First-principles data

According to rev-vdW-DF2, CdSn2GeO4 (Cm) (at 4.5 GPa) has a hole conductivity effective mass (directional harmonic mean) of 1.419 m_e. At the PET-MAD-S 1.6 (machine-learned potential) level, TaMo$_{2}$WAs$_{6}$ (#8) shows a lowest zone-center optical phonon frequency (negative if imaginary) of 84.90 cm^-1. At the DFT-PBE level, Hf$_{2}$Ti$_{3}$CN$_{4}$ (#160) (-1% biaxial strain in the (0001) plane) shows a mean atomic volume of 10.5 Å^3/atom. According to DFT-r2SCAN, YTaAg$_{3}$Ga$_{3}$ (#115) (+1.5% biaxial strain in the (110) plane, other dimensions held) (remark: doubtful) has a N(E) within ~0.2 eV of E$_{F}$ of 0.464 states/eV per atom. At the PBE+D3(BJ) level, InGaS$_{2}$ (#160) (remark: without LO-TO splitting) shows a top zone-centre optical mode of 323 cm^-1. At the SevenNet-l3i5 (machine-learned potential) level, Pb3Hf2O7 (I4/mmm) shows a mean atomic volume of 15.2 Å^3/atom. According to DFT-PBEsol, K$_{5}$Sr$_{2}$Bi$_{3}$ (#139) (remark: doubtful: the gap is so narrow that the bands may be crossed or inverted) has a calculated direct band gap of 0.037 eV. According to WC, CuNi$_{7}$ (#225) has a net magnetic moment μ of 0.49 μB per atom. According to DFT-PBEsol, CrZrCN (#160) (-1.5% biaxial strain in the (0001) plane, other dimensions held) (remark: not the ground state) has a N(E) within ~0.2 eV of E$_{F}$ of 0.630 states/eV per atom, an average Fermi velocity of 2.818 10⁵ m/s, a spin polarisation of the electronic states near the Fermi level of 51.50 %, a highest spin magnetic moment among all atomic sites of 2.006 Bohr magnetons, an E(ε) − E(0) of 9.148 meV atom⁻¹ and a direction-averaged in-plane stress σ$_{ip}$ (positive for tension) of -9.179 GPa. According to MACE-MPA-0+D3(BJ) (machine-learned potential), γ-GaSe (R3m) (+1.5% biaxial strain in the (0001) plane) has an E(ε) − E(0) of 3.586 meV atom⁻¹ and a direction-averaged in-plane stress σ$_{ip}$ (positive for tension) of 1.513 GPa. According to SevenNet-l3i5+D3(BJ) (machine-learned potential), NaBaCeSbO6 (#216) (uniaxially strained by -1.5% along [111]) has an E(ε) − E(0) of 1.021 meV atom⁻¹ and an axial stress under uniaxial loading (tensile positive) of -1.748 GPa. According to AM05, niobium monoxide (#221) has a bulk elastic modulus of 264 GPa. According to optB88-vdW, Nb$_{2}$Si$_{3}$C$_{3}$Sn$_{2}$ (#156) (remark: doubtful: it includes the strain energy of another functional's geometry) has a heat of formation of 0.44 eV/atom. According to DFT (LDA), RuPtGa$_{2}$ (#123) has a heat of formation of -0.50 eV/atom. According to SevenNet-0 (machine-learned potential), LiNbO$_{2}$S (#9) (+2.25% biaxial strain in the (001) plane) has a mean atomic volume of 14.3 Å^3/atom. According to DFT-PBEsol, In$_{3}$Ga$_{2}$Al$_{2}$As$_{7}$ (#160) (-0.5% biaxial strain in the (0001) plane) has an E(ε) − E(0) of 0.563 meV atom⁻¹ and a direction-averaged in-plane stress σ$_{ip}$ (positive for tension) of -0.678 GPa.